Relaxed structures from a DFT study of these cases:
- an O vacancy with added 2 H near the interface of SiO2 on 4H-SiC(11-20)
- an O vacancy near the interface of SiO2 on 4H-SiC(11-20)

They can include metastable forms and reference structures, such as a clean host or a free molecule. Learned potentials proposed many of the starting structures, and made any amorphous part.

A periodic cell (C80H6O56Si106, charge +3, net moment 1 μB), relaxed in r2SCAN:
248
Lattice="10.6618 0 0 0 10.0772 0 0.455 0.5969 26.1351" pbc="T T T"
C 8.107 2.128 0.509
Si 2.83 0.2 0.606
C 2.835 2.106 0.569
C 4.551 7.094 0.649
Si 6.346 7.634 0.649
C 6.428 9.529 0.589
Si 8.122 0.233 0.702
Si 1.026 2.645 0.748
Si 4.574 5.204 0.706
C 10.042 7.228 0.741
C 1.086 9.546 0.722
Si 6.329 2.736 0.751
C 0.933 4.542 0.77
C 6.337 4.608 0.8
Si 9.914 5.347 0.779
Si 1.161 7.636 0.891
Si 5.453 0.164 2.147
Si 9.013 2.732 2.124
C 0.128 2.053 2.246
C 5.464 2.051 2.246
Si 3.701 2.686 2.178
C 3.686 4.572 2.231
C 7.264 7.114 2.216
Si 3.726 7.728 2.243
Si 9.032 7.774 2.244
C 3.672 9.63 2.185
C 9.012 9.663 2.223
Si 0.11 0.171 2.263
C 9.027 4.623 2.264
Si 1.908 5.166 2.283
Si 7.242 5.228 2.299
C 1.984 7.054 2.374
Si 2.807 0.18 3.748
C 2.797 2.071 3.734
C 8.136 2.093 3.714
C 6.353 9.622 3.716
Si 8.122 0.204 3.764
Si 1.017 2.685 3.791
Si 6.348 2.691 3.775
C 1.014 4.57 3.813
C 6.347 4.579 3.808
Si 4.574 5.21 3.78
Si 9.903 5.215 3.807
C 4.606 7.109 3.774
C 9.911 7.119 3.784
Si 1.03 7.723 3.836
Si 6.374 7.738 3.764
C 1.028 9.614 3.767
Si 0.128 0.176 5.32
Si 5.462 0.174 5.286
C 0.128 2.065 5.323
C 5.464 2.065 5.312
Si 3.685 2.691 5.293
Si 9.013 2.7 5.291
C 3.685 4.58 5.317
C 9.014 4.585 5.333
Si 1.91 5.207 5.342
Si 7.236 5.213 5.335
C 7.245 7.11 5.313
Si 3.696 7.73 5.311
Si 9.016 7.737 5.323
C 3.686 9.619 5.294
C 9.009 9.629 5.3
C 1.917 7.102 5.354
Si 2.795 0.173 6.842
Si 8.122 0.178 6.847
C 2.793 2.067 6.838
C 8.124 2.07 6.84
Si 6.351 7.732 6.849
C 6.346 9.619 6.836
Si 1.015 2.692 6.865
Si 6.345 2.692 6.852
C 1.016 4.579 6.875
C 6.347 4.58 6.869
Si 4.572 5.21 6.856
Si 9.903 5.213 6.866
C 4.577 7.105 6.851
C 9.905 7.11 6.861
Si 1.021 7.731 6.875
C 1.016 9.62 6.856
C 5.455 2.066 8.396
C 10.784 2.068 8.412
Si 3.676 2.688 8.381
Si 9.008 2.694 8.388
C 3.68 4.577 8.396
C 9.012 4.581 8.402
Si 1.905 5.21 8.408
Si 7.237 5.211 8.399
C 1.909 7.106 8.411
C 7.239 7.106 8.395
Si 3.684 7.729 8.382
Si 9.014 7.733 8.395
C 3.678 9.617 8.391
C 9.007 9.621 8.39
Si 5.454 10.249 8.382
Si 10.783 10.253 8.396
C 2.779 2.061 9.923
C 8.115 2.067 9.937
Si 6.339 2.689 9.933
C 6.348 4.579 9.945
Si 4.571 5.205 9.926
Si 9.902 5.21 9.932
C 4.578 7.1 9.92
C 9.907 7.106 9.938
Si 1.016 7.733 9.935
Si 6.354 7.731 9.924
C 1.003 9.623 9.945
C 6.337 9.618 9.934
Si 2.78 10.247 9.927
Si 8.115 10.25 9.926
Si 1.004 2.692 9.955
C 1.014 4.579 9.954
Si 3.657 2.68 11.449
Si 3.68 7.723 11.428
C 5.432 2.064 11.48
C 10.77 2.083 11.529
Si 8.997 2.69 11.474
C 3.669 4.564 11.466
C 9.019 4.578 11.479
Si 1.901 5.211 11.483
Si 7.246 5.208 11.469
C 1.91 7.106 11.478
C 7.263 7.106 11.473
Si 9.034 7.738 11.468
C 3.664 9.609 11.488
C 8.997 9.623 11.473
Si 5.433 10.251 11.464
Si 10.772 10.264 11.481
C 4.643 7.033 12.93
C 8.073 2.045 13.017
C 2.742 2.054 12.971
Si 6.322 2.677 13.011
C 6.347 4.565 13.019
Si 4.571 5.156 12.979
Si 9.906 5.226 13
C 9.923 7.109 13.029
Si 6.372 7.743 12.973
Si 1.037 7.753 13.006
C 0.985 9.626 13.032
C 6.295 9.63 13.021
Si 8.08 10.226 13.002
Si 2.747 10.253 13.015
Si 1.004 2.724 13.081
C 1.054 4.622 13.076
Si 3.78 7.726 14.322
Si 3.575 2.622 14.498
Si 8.953 2.72 14.476
C 8.985 4.605 14.537
C 2.046 7.218 14.544
C 3.724 9.539 14.53
C 8.97 9.543 14.497
Si 10.676 10.226 14.525
C 10.705 2.041 14.602
C 5.374 2.07 14.573
C 3.736 4.539 14.612
Si 1.962 5.33 14.596
Si 7.19 5.259 14.566
C 7.214 7.14 14.568
Si 9.015 7.686 14.556
Si 5.457 10.253 14.598
H 8.497 9.946 15.401
H 2.916 2.134 15.728
O 5.688 2.815 15.82
Si 5.266 4.409 15.753
O 0.962 5.069 15.856
O 9.695 6.918 15.885
O 4.739 7.335 15.899
O 3.094 9.409 15.882
O 0.563 9.502 15.892
O 6.199 9.515 15.89
O 8.46 2.312 16.005
O 0.348 2.438 16.003
Si 10.002 5.301 15.958
Si 6.431 7.912 16.025
Si 1.737 8.409 15.972
H 4.226 7.782 16.609
Si 9.7 2.781 16.974
H 3.642 5.097 17.214
O 9.604 4.405 17.26
O 1.701 7.57 17.343
O 4.528 4.73 17.378
O 7 7.484 17.465
O 9.711 2.027 18.364
Si 1.792 7.807 18.95
Si 7.245 8.14 18.971
O 8.683 8.884 18.988
Si 4.666 4.254 19.059
O 3.396 8.052 19.117
O 5.925 9.065 19.14
O 4.001 2.828 19.186
O 6.232 4.272 19.306
O 0.705 8.931 19.354
O 3.782 10.445 19.564
O 3.821 5.356 19.82
O 1.486 6.477 19.82
Si 4.467 9.037 19.84
Si 9.38 2.099 19.941
Si 9.912 9.214 20.027
Si 3.331 1.743 20.194
O 1.743 1.976 20.204
O 7.824 2.416 20.201
O 7.251 7.077 20.168
O 9.774 0.659 20.509
O 10.229 3.226 20.718
Si 6.958 3.678 20.666
Si 2.536 5.698 20.783
Si 1.05 2.966 21.287
O 1.861 4.364 21.343
O 7.794 4.864 21.334
O 9.786 8.38 21.392
O 4.617 8.646 21.392
Si 7.233 6.348 21.62
O 3.758 1.81 21.741
O 5.801 3.283 21.694
O 3.088 6.593 22.003
O 5.709 6.37 22.173
Si 4.459 7.377 22.389
Si 5.023 2.232 22.639
O 1.059 2.308 22.771
O 8.17 6.997 22.756
Si 9.033 8.36 22.818
O 5.933 0.951 22.942
O 8.027 9.583 23.114
Si 7.213 0.672 23.894
O 8.099 2.034 23.911
O 4.421 7.915 23.902
O 4.542 2.924 24.002
O 10.057 3.779 24.027
O 10.179 8.293 23.968
Si 0.875 3.146 24.144
O 2.232 4.045 24.327
O 7.601 4.569 24.419
Si 8.659 3.315 24.728
Si 3.652 3.69 25.097
O 6.493 10.467 25.349
Si 3.972 8.369 25.375
Si 10.284 8.96 25.419
O 4.325 5.117 25.514
Si 7.772 5.803 25.49
O 7.462 7.431 25.457
O 3.869 10.01 25.471
O 9.196 10.147 25.521
O 0.779 2.453 25.613
O 0.984 9.97 25.573
H 6.016 2.883 25.724
O 9.384 5.66 25.668
O 2.466 7.779 25.695
H 1.914 5.532 26.031

A periodic cell (C80H6O56Si106, charge +3, net moment 1 μB), relaxed in r2SCAN:
248
Lattice="10.6618 0 0 0 10.0772 0 0.455 0.5969 26.1351" pbc="T T T"
C 8.098 2.118 0.51
Si 2.823 0.194 0.608
C 2.821 2.099 0.572
C 4.543 7.085 0.64
C 6.42 9.517 0.598
Si 8.112 0.224 0.709
Si 1.012 2.633 0.739
Si 6.319 2.726 0.75
Si 4.566 5.194 0.702
C 10.037 7.219 0.747
Si 6.339 7.622 0.652
C 1.082 9.541 0.731
C 0.923 4.532 0.77
C 6.329 4.597 0.801
Si 9.906 5.337 0.781
Si 1.159 7.625 0.888
Si 9.001 2.721 2.124
Si 5.442 0.153 2.15
C 0.115 2.042 2.241
C 5.452 2.04 2.245
Si 3.688 2.677 2.178
C 3.675 4.562 2.229
C 7.255 7.101 2.22
Si 3.717 7.717 2.239
Si 9.023 7.763 2.249
C 3.662 9.619 2.186
C 9.002 9.651 2.228
Si 0.099 0.16 2.267
C 9.016 4.613 2.264
Si 1.897 5.154 2.283
Si 7.231 5.216 2.301
C 1.975 7.042 2.374
Si 2.793 0.168 3.748
C 2.783 2.059 3.734
C 8.121 2.082 3.714
C 6.34 9.611 3.719
Si 8.108 0.192 3.767
Si 1.003 2.673 3.788
Si 6.333 2.679 3.775
C 1.001 4.559 3.813
C 6.333 4.567 3.808
Si 4.561 5.199 3.779
Si 9.89 5.204 3.809
C 4.593 7.097 3.773
C 9.898 7.108 3.789
Si 1.017 7.712 3.837
Si 6.361 7.726 3.766
C 1.016 9.602 3.771
Si 0.112 0.164 5.322
Si 5.446 0.162 5.287
C 0.111 2.053 5.321
C 5.447 2.053 5.311
Si 3.668 2.679 5.293
Si 8.997 2.688 5.291
C 3.669 4.568 5.316
C 8.998 4.573 5.334
Si 1.894 5.194 5.343
Si 7.219 5.201 5.336
C 7.23 7.098 5.316
Si 3.679 7.718 5.311
Si 9 7.725 5.327
C 3.67 9.607 5.295
C 8.994 9.617 5.303
C 1.901 7.09 5.356
Si 2.776 0.16 6.842
Si 8.103 0.165 6.849
C 2.774 2.054 6.837
C 8.105 2.057 6.84
Si 6.333 7.719 6.85
C 6.327 9.606 6.838
Si 0.996 2.679 6.865
Si 6.326 2.679 6.852
C 0.998 4.566 6.877
C 6.328 4.567 6.868
Si 4.553 5.197 6.857
Si 9.884 5.2 6.869
C 4.558 7.092 6.853
C 9.887 7.097 6.868
Si 1.002 7.718 6.878
C 0.997 9.606 6.859
C 5.433 2.052 8.394
C 10.762 2.055 8.411
Si 3.654 2.675 8.381
Si 8.987 2.68 8.389
C 3.658 4.563 8.397
C 8.99 4.568 8.404
Si 1.883 5.196 8.412
Si 7.214 5.197 8.399
C 1.886 7.092 8.416
C 7.217 7.093 8.396
Si 3.662 7.715 8.383
Si 8.992 7.719 8.4
C 3.656 9.603 8.391
C 8.986 9.607 8.393
Si 5.433 10.236 8.382
Si 10.762 10.24 8.398
C 2.754 2.046 9.921
C 8.091 2.053 9.937
Si 6.314 2.676 9.932
C 6.323 4.565 9.94
Si 4.545 5.188 9.929
Si 9.877 5.194 9.937
C 4.553 7.085 9.924
C 9.882 7.09 9.949
Si 0.991 7.719 9.94
Si 6.33 7.717 9.923
C 0.979 9.609 9.949
C 6.314 9.603 9.935
Si 2.755 10.233 9.925
Si 8.092 10.236 9.927
Si 0.981 2.678 9.956
C 0.988 4.565 9.958
Si 3.629 2.667 11.45
Si 3.649 7.707 11.428
C 5.404 2.049 11.476
C 10.744 2.068 11.531
Si 8.971 2.676 11.474
C 3.64 4.55 11.466
C 8.991 4.564 11.481
Si 1.873 5.192 11.492
Si 7.214 5.19 11.469
C 1.879 7.09 11.486
C 7.237 7.091 11.472
Si 9.006 7.722 11.477
C 3.637 9.594 11.485
C 8.972 9.606 11.478
Si 5.404 10.24 11.461
Si 10.748 10.25 11.485
C 4.607 7.016 12.932
C 2.716 2.039 12.972
C 8.042 2.03 13.014
Si 6.289 2.67 13.009
C 6.311 4.552 12.999
Si 4.533 5.129 12.993
Si 9.875 5.199 13.009
Si 1.015 7.737 13.018
Si 6.329 7.73 12.955
C 0.96 9.61 13.04
C 6.263 9.616 13.021
Si 2.724 10.242 13.012
Si 8.047 10.215 12.997
Si 0.979 2.709 13.084
C 1.024 4.607 13.087
C 9.899 7.086 13.059
Si 3.738 7.715 14.313
Si 3.55 2.622 14.501
Si 8.917 2.7 14.476
C 8.931 4.586 14.532
C 7.167 7.123 14.545
Si 8.954 7.676 14.543
C 3.703 9.524 14.535
C 8.933 9.53 14.5
Si 10.647 10.209 14.529
C 10.672 2.026 14.605
C 5.35 2.067 14.572
C 3.703 4.525 14.62
Si 7.104 5.212 14.579
Si 1.937 5.311 14.623
C 2.02 7.206 14.561
Si 5.423 10.26 14.592
H 8.462 9.946 15.398
H 2.891 2.109 15.72
O 5.647 2.791 15.815
O 0.87 5.115 15.845
Si 5.209 4.4 15.851
O 4.765 7.286 15.947
Si 6.369 7.924 15.949
O 3.05 9.437 15.867
O 0.51 9.465 15.898
O 6.173 9.517 15.904
O 8.425 2.273 16.002
O 0.309 2.439 16.005
Si 9.92 5.258 15.96
O 9.475 6.885 15.996
Si 1.726 8.414 15.979
H 4.231 7.374 16.761
Si 9.654 2.747 16.979
H 8.201 7.188 17.027
O 9.53 4.374 17.269
O 1.663 7.572 17.344
O 4.779 4.802 17.364
O 7.291 7.509 17.375
O 9.671 1.992 18.368
Si 4.744 4.337 18.922
Si 1.79 7.797 18.944
Si 7.329 8.162 19.049
O 5.912 8.891 18.962
O 8.719 8.952 19.025
O 4.034 2.919 19.132
O 3.373 8.126 19.085
O 6.279 4.274 19.398
O 0.722 8.933 19.369
O 3.997 10.519 19.523
O 3.928 5.428 19.778
O 1.528 6.469 19.819
Si 4.498 9.04 19.787
Si 9.423 2.125 19.961
Si 3.436 1.803 20.127
Si 9.97 9.258 20.076
O 1.828 1.936 20.17
O 7.346 7.076 20.194
O 7.88 2.416 20.288
O 9.848 0.697 20.554
O 10.334 3.257 20.652
Si 6.991 3.679 20.728
Si 2.638 5.692 20.728
Si 1.148 2.96 21.236
O 1.99 4.339 21.285
O 4.713 8.633 21.324
O 7.867 4.862 21.371
O 9.801 8.396 21.41
O 3.823 1.857 21.688
Si 7.292 6.328 21.661
O 5.9 3.299 21.826
O 3.141 6.609 21.964
O 5.767 6.39 22.189
Si 4.503 7.39 22.363
Si 5.045 2.227 22.659
O 1.094 2.33 22.735
O 8.223 6.989 22.788
Si 9.057 8.366 22.842
O 5.917 0.914 22.957
O 8.029 9.572 23.122
Si 7.203 0.655 23.903
O 8.083 2.018 23.919
O 4.422 7.948 23.872
O 4.511 2.872 24.025
O 10.047 3.754 24.007
O 10.208 8.305 23.979
Si 0.877 3.144 24.119
O 2.225 4.055 24.327
O 7.597 4.559 24.421
Si 8.654 3.301 24.725
Si 3.638 3.68 25.099
Si 3.97 8.369 25.359
Si 10.283 8.959 25.434
O 6.484 10.447 25.358
O 4.322 5.104 25.509
Si 7.768 5.791 25.494
O 7.461 7.421 25.461
O 3.86 10.008 25.471
O 9.187 10.138 25.528
O 0.778 2.447 25.591
O 0.98 9.968 25.584
H 6.008 2.873 25.722
O 9.382 5.646 25.666
O 2.464 7.776 25.687
H 1.902 5.523 26.031

A periodic cell (C80H6O56Si106, charge +3, net moment 1 μB), relaxed in r2SCAN:
248
Lattice="10.6618 0 0 0 10.0772 0 0.455 0.5969 26.1351" pbc="T T T"
C 8.099 2.121 0.511
Si 2.825 0.195 0.606
C 2.818 2.1 0.582
C 4.545 7.086 0.644
C 6.422 9.521 0.593
Si 8.115 0.227 0.705
Si 1.013 2.636 0.749
Si 4.569 5.194 0.703
C 10.034 7.22 0.742
Si 6.34 7.626 0.651
C 1.078 9.544 0.719
Si 6.321 2.73 0.751
C 0.925 4.535 0.774
C 6.333 4.602 0.801
Si 9.907 5.337 0.781
Si 1.152 7.62 0.89
Si 5.448 0.157 2.149
Si 9.006 2.724 2.126
C 0.119 2.043 2.248
C 5.457 2.045 2.247
Si 3.693 2.68 2.183
C 3.681 4.566 2.231
C 7.259 7.106 2.218
Si 3.722 7.721 2.24
Si 9.025 7.766 2.247
C 3.667 9.623 2.184
C 9.005 9.654 2.226
Si 0.101 0.161 2.269
C 9.021 4.615 2.265
Si 1.903 5.157 2.284
Si 7.236 5.22 2.3
C 1.979 7.049 2.374
Si 2.803 0.173 3.748
C 2.793 2.063 3.739
C 8.13 2.086 3.717
C 6.349 9.616 3.717
Si 8.116 0.197 3.766
Si 1.013 2.677 3.793
Si 6.343 2.684 3.777
C 1.011 4.563 3.814
C 6.343 4.572 3.809
Si 4.571 5.203 3.779
Si 9.9 5.208 3.808
C 4.601 7.103 3.771
C 9.907 7.112 3.784
Si 1.026 7.716 3.837
Si 6.37 7.731 3.764
C 1.025 9.607 3.769
Si 0.126 0.17 5.322
Si 5.46 0.168 5.286
C 0.125 2.058 5.326
C 5.461 2.059 5.314
Si 3.683 2.684 5.295
Si 9.011 2.693 5.292
C 3.683 4.573 5.317
C 9.012 4.579 5.334
Si 1.909 5.2 5.343
Si 7.234 5.207 5.334
C 7.244 7.104 5.312
Si 3.693 7.724 5.31
Si 9.014 7.731 5.323
C 3.683 9.613 5.293
C 9.008 9.623 5.301
C 1.915 7.096 5.354
Si 2.795 0.167 6.841
Si 8.121 0.171 6.846
C 2.793 2.061 6.842
C 8.124 2.064 6.842
C 4.576 7.099 6.848
Si 6.351 7.726 6.846
C 6.346 9.614 6.835
Si 1.016 2.686 6.867
Si 6.345 2.686 6.852
C 1.016 4.573 6.878
C 6.347 4.574 6.868
Si 4.572 5.204 6.855
Si 9.903 5.208 6.866
C 9.906 7.104 6.861
Si 1.021 7.724 6.876
C 1.016 9.614 6.858
C 5.456 2.06 8.397
C 10.786 2.063 8.417
Si 3.677 2.683 8.383
Si 9.011 2.688 8.387
C 3.682 4.571 8.397
C 9.014 4.576 8.405
Si 1.908 5.205 8.41
Si 7.238 5.207 8.396
C 1.911 7.101 8.412
C 7.241 7.101 8.391
Si 3.687 7.723 8.38
Si 9.016 7.727 8.393
C 3.679 9.611 8.387
C 9.009 9.615 8.39
Si 5.455 10.243 8.38
Si 10.786 10.247 8.398
C 2.782 2.054 9.928
C 8.119 2.062 9.938
Si 6.341 2.686 9.93
C 6.352 4.574 9.942
Si 4.574 5.202 9.924
Si 9.909 5.208 9.93
C 4.58 7.096 9.915
C 9.912 7.101 9.937
Si 1.022 7.727 9.939
Si 6.356 7.725 9.92
C 1.007 9.618 9.947
C 6.342 9.613 9.931
Si 2.785 10.239 9.924
Si 8.119 10.243 9.923
Si 1.011 2.688 9.958
C 1.018 4.574 9.96
Si 3.691 7.714 11.435
C 5.434 2.057 11.479
C 10.78 2.078 11.543
Si 3.66 2.675 11.453
Si 9.008 2.687 11.464
C 3.674 4.556 11.467
C 9.026 4.573 11.482
Si 1.911 5.209 11.488
Si 7.25 5.208 11.462
C 1.916 7.101 11.481
C 7.272 7.102 11.465
Si 9.041 7.732 11.466
C 3.669 9.604 11.476
C 9.005 9.619 11.472
Si 5.436 10.241 11.459
Si 10.783 10.253 11.485
C 4.639 7.035 12.915
C 2.76 2.042 12.992
C 8.072 2.043 13.009
Si 6.324 2.687 12.994
C 6.357 4.563 13.007
Si 4.581 5.164 12.972
Si 9.924 5.231 12.987
C 9.938 7.108 13.034
Si 1.067 7.741 13.027
Si 6.371 7.729 12.968
C 0.998 9.618 13.035
C 6.302 9.623 13.011
Si 2.77 10.228 13.016
Si 8.08 10.216 12.992
Si 1.025 2.721 13.089
C 1.067 4.618 13.096
Si 8.963 2.729 14.429
Si 3.858 7.671 14.417
Si 3.588 2.634 14.513
Si 8.993 7.7 14.537
C 3.729 9.517 14.514
C 8.972 9.551 14.489
Si 10.69 10.191 14.527
C 5.394 2.048 14.562
C 10.684 2.02 14.612
C 3.756 4.529 14.612
C 8.979 4.595 14.551
Si 1.998 5.338 14.624
Si 7.153 5.281 14.56
C 7.231 7.147 14.557
C 2.071 7.208 14.562
Si 5.453 10.206 14.593
H 8.479 9.919 15.397
H 2.938 2.149 15.749
O 5.752 2.808 15.829
O 4.779 7.215 15.764
O 3.072 9.481 15.839
Si 5.191 4.621 15.851
O 0.948 5.027 15.865
Si 10.03 5.356 15.853
O 9.695 6.934 15.882
O 0.561 9.472 15.893
O 6.189 9.488 15.885
O 8.375 2.365 16.003
Si 6.301 7.848 16.018
Si 1.791 8.417 15.987
O 0.289 2.401 16.051
H 6.693 2.634 16.094
Si 9.648 2.665 16.98
O 9.585 4.43 17.285
O 4.733 4.753 17.379
O 6.981 7.459 17.443
O 1.676 7.586 17.351
H 9.893 4.715 18.165
O 9.558 2.096 18.422
Si 4.705 4.307 18.942
Si 7.223 8.114 18.941
Si 1.789 7.781 18.95
O 8.662 8.882 18.977
O 3.983 2.89 19.118
O 5.921 9.045 19.145
O 3.353 8.076 19.205
O 6.251 4.19 19.38
O 0.677 8.879 19.37
O 3.841 10.49 19.516
O 3.907 5.375 19.83
O 1.491 6.406 19.765
Si 4.461 9.06 19.842
Si 9.347 2.084 20.048
Si 9.89 9.18 20.024
Si 3.366 1.792 20.125
O 7.282 7.049 20.14
O 1.761 1.974 20.17
O 7.815 2.378 20.387
O 9.806 0.638 20.502
O 10.267 3.237 20.691
Si 2.596 5.69 20.735
Si 6.928 3.672 20.764
Si 1.102 2.969 21.267
O 1.913 4.358 21.317
O 7.807 4.871 21.361
O 9.749 8.365 21.395
O 4.622 8.7 21.405
Si 7.224 6.355 21.611
O 3.777 1.847 21.682
O 5.818 3.331 21.85
O 3.077 6.626 21.961
O 5.698 6.398 22.145
Si 4.446 7.404 22.365
Si 4.993 2.218 22.662
O 1.069 2.32 22.755
O 8.142 7 22.768
Si 9.01 8.355 22.827
O 5.9 0.928 22.95
O 8.015 9.587 23.119
Si 7.185 0.665 23.895
O 8.072 2.026 23.915
O 4.404 7.907 23.895
O 4.469 2.839 24.042
O 10.041 3.758 24.016
O 10.165 8.289 23.97
Si 0.867 3.146 24.136
O 2.212 4.058 24.337
O 7.593 4.563 24.422
Si 8.644 3.304 24.727
Si 3.625 3.679 25.111
Si 3.965 8.362 25.368
Si 10.272 8.951 25.421
O 6.48 10.457 25.357
O 4.324 5.098 25.512
Si 7.768 5.796 25.491
O 7.463 7.426 25.461
O 3.857 10.001 25.472
O 9.196 10.146 25.526
O 0.773 2.447 25.606
O 0.981 9.958 25.577
H 6.008 2.879 25.723
O 9.381 5.649 25.666
O 2.458 7.771 25.695
H 1.904 5.523 26.034

A periodic cell (C80H6O56Si106, charge +3, net moment 1 μB), relaxed in r2SCAN:
248
Lattice="10.6618 0 0 0 10.0772 0 0.455 0.5969 26.1351" pbc="T T T"
C 8.097 2.119 0.515
Si 2.823 0.194 0.612
C 2.817 2.1 0.583
C 4.542 7.086 0.645
C 6.419 9.519 0.603
Si 8.112 0.225 0.713
Si 1.009 2.633 0.746
Si 4.565 5.194 0.707
C 10.034 7.219 0.749
Si 6.338 7.624 0.657
C 1.079 9.542 0.73
Si 6.319 2.728 0.756
C 0.922 4.532 0.775
C 6.329 4.599 0.806
Si 9.905 5.336 0.785
Si 1.154 7.622 0.893
Si 9.002 2.722 2.13
Si 5.444 0.154 2.156
C 0.116 2.041 2.248
Si 3.688 2.678 2.185
C 3.677 4.563 2.234
C 7.255 7.103 2.223
Si 3.718 7.718 2.243
C 3.664 9.62 2.189
C 9.002 9.651 2.232
Si 0.099 0.159 2.273
C 5.453 2.042 2.251
C 9.018 4.613 2.269
Si 1.899 5.154 2.287
Si 7.232 5.217 2.305
Si 9.023 7.763 2.253
C 1.976 7.044 2.378
C 2.787 2.06 3.741
C 8.125 2.082 3.72
C 6.344 9.611 3.723
Si 2.797 0.169 3.752
Si 8.111 0.193 3.771
Si 1.007 2.674 3.795
Si 6.337 2.68 3.78
C 1.005 4.559 3.817
C 6.337 4.568 3.812
Si 4.565 5.199 3.783
Si 9.894 5.204 3.812
C 4.596 7.099 3.775
C 9.902 7.108 3.791
Si 1.021 7.712 3.841
Si 6.365 7.727 3.769
C 1.02 9.603 3.775
Si 0.119 0.164 5.327
Si 5.452 0.162 5.291
C 0.118 2.053 5.328
C 5.453 2.053 5.316
Si 3.675 2.679 5.299
Si 9.004 2.688 5.295
C 3.675 4.568 5.321
C 9.004 4.574 5.338
Si 1.901 5.195 5.347
Si 7.226 5.202 5.338
C 7.237 7.098 5.317
Si 3.686 7.719 5.314
Si 9.007 7.725 5.329
C 3.676 9.607 5.298
C 9.001 9.617 5.307
C 1.908 7.09 5.359
Si 2.785 0.16 6.846
C 2.783 2.054 6.845
C 8.114 2.058 6.844
C 6.337 9.607 6.84
Si 8.112 0.165 6.852
Si 1.006 2.679 6.871
Si 6.335 2.679 6.855
C 1.007 4.566 6.882
C 6.337 4.567 6.871
Si 4.562 5.198 6.86
Si 9.894 5.201 6.871
C 4.567 7.093 6.854
C 9.897 7.097 6.868
Si 1.012 7.718 6.882
Si 6.342 7.719 6.851
C 1.007 9.607 6.863
C 5.444 2.052 8.399
C 10.774 2.055 8.42
Si 3.666 2.675 8.387
Si 9 2.681 8.39
C 3.671 4.563 8.401
C 9.003 4.569 8.406
Si 1.896 5.197 8.415
Si 7.227 5.198 8.398
C 1.899 7.093 8.418
C 7.23 7.093 8.395
Si 3.675 7.715 8.386
Si 9.005 7.719 8.401
C 3.668 9.604 8.393
C 8.998 9.607 8.396
Si 5.444 10.235 8.384
Si 10.774 10.24 8.403
C 2.768 2.046 9.931
C 8.107 2.053 9.939
Si 6.329 2.676 9.931
C 6.338 4.564 9.941
Si 4.56 5.192 9.929
Si 9.896 5.197 9.935
C 4.567 7.087 9.923
C 9.9 7.092 9.948
Si 1.009 7.719 9.946
Si 6.344 7.716 9.921
C 6.329 9.604 9.936
Si 2.77 10.231 9.93
Si 8.107 10.234 9.929
Si 0.996 2.679 9.963
C 1.005 4.565 9.963
C 0.994 9.61 9.953
Si 3.671 7.705 11.441
C 5.416 2.047 11.478
C 10.766 2.068 11.546
Si 3.642 2.666 11.457
Si 8.993 2.678 11.469
C 3.656 4.547 11.47
C 9.013 4.565 11.481
Si 1.892 5.197 11.496
Si 7.237 5.194 11.46
C 1.899 7.091 11.489
C 7.259 7.091 11.466
Si 9.029 7.722 11.479
C 3.653 9.594 11.484
C 8.991 9.607 11.479
Si 5.418 10.234 11.46
Si 10.769 10.246 11.493
C 4.618 7.024 12.926
C 2.744 2.034 12.998
C 8.054 2.029 13.006
Si 6.309 2.673 12.988
C 6.331 4.55 12.997
Si 4.557 5.149 12.98
Si 9.906 5.212 13.003
Si 1.054 7.735 13.036
Si 6.345 7.72 12.95
C 0.981 9.611 13.046
C 6.283 9.612 13.015
Si 2.752 10.222 13.023
Si 8.065 10.207 12.998
Si 1 2.71 13.103
C 1.051 4.607 13.099
C 9.93 7.092 13.057
Si 8.937 2.718 14.44
Si 3.83 7.666 14.42
Si 3.568 2.626 14.521
C 8.957 4.591 14.525
Si 7.146 5.247 14.54
C 7.209 7.128 14.532
Si 8.978 7.68 14.544
C 3.714 9.511 14.527
C 8.952 9.533 14.5
Si 10.669 10.192 14.541
C 5.381 2.043 14.563
C 10.661 2.017 14.626
C 3.737 4.519 14.626
Si 1.953 5.331 14.64
C 2.057 7.203 14.57
Si 5.433 10.212 14.588
H 8.471 9.924 15.403
H 2.924 2.132 15.757
O 5.769 2.79 15.826
Si 5.197 4.571 15.846
O 4.766 7.23 15.797
O 3.051 9.474 15.85
O 0.888 5.078 15.857
Si 6.27 7.862 15.918
O 0.53 9.444 15.899
O 6.184 9.486 15.893
O 8.338 2.339 15.985
O 10.904 2.42 16.042
Si 9.942 5.275 15.957
O 9.51 6.888 15.983
Si 1.77 8.405 15.996
H 6.741 2.626 16.053
Si 9.602 2.778 16.997
H 8.109 7.165 17.053
O 9.502 4.4 17.264
O 4.766 4.749 17.378
O 7.204 7.459 17.378
O 1.643 7.572 17.358
O 9.543 2.011 18.371
Si 4.711 4.338 18.951
Si 1.738 7.783 18.955
Si 7.259 8.129 19.04
O 5.856 8.876 18.975
O 8.649 8.925 19.015
O 4.002 2.921 19.156
O 3.286 8.141 19.2
O 6.252 4.264 19.411
O 0.646 8.906 19.357
O 3.994 0.451 19.539
O 3.893 5.433 19.787
O 1.469 6.443 19.818
Si 4.457 9.036 19.814
Si 9.365 2.113 19.981
Si 3.408 1.796 20.147
Si 9.901 9.231 20.062
O 1.799 1.926 20.178
O 7.297 7.054 20.198
O 7.829 2.403 20.338
O 9.795 0.676 20.532
O 10.299 3.236 20.651
Si 2.593 5.696 20.73
Si 6.951 3.68 20.758
Si 1.117 2.954 21.239
O 1.956 4.334 21.288
O 7.835 4.858 21.394
O 9.745 8.384 21.408
O 4.708 8.64 21.353
O 3.785 1.849 21.712
Si 7.252 6.325 21.672
O 5.843 3.316 21.841
O 3.103 6.616 21.964
O 5.725 6.371 22.197
Si 4.471 7.386 22.368
Si 5.012 2.222 22.673
O 1.069 2.327 22.741
O 8.178 6.991 22.803
Si 9.024 8.361 22.849
O 5.904 0.921 22.961
O 8.011 9.577 23.135
Si 7.188 0.663 23.909
O 8.074 2.023 23.923
O 4.404 7.935 23.881
O 4.495 2.856 24.049
O 10.041 3.758 24.017
O 10.186 8.301 23.978
Si 0.869 3.144 24.125
O 2.218 4.053 24.331
O 7.592 4.561 24.427
Si 8.647 3.303 24.731
Si 3.627 3.681 25.112
Si 3.964 8.366 25.366
Si 10.277 8.956 25.434
O 6.477 10.455 25.367
O 4.318 5.104 25.516
Si 7.766 5.794 25.498
O 7.46 7.424 25.467
O 3.856 10.005 25.476
O 9.19 10.142 25.533
O 0.775 2.447 25.598
O 0.979 9.963 25.586
H 6.007 2.876 25.728
O 9.379 5.649 25.671
O 2.459 7.774 25.694
H 1.901 5.522 26.035
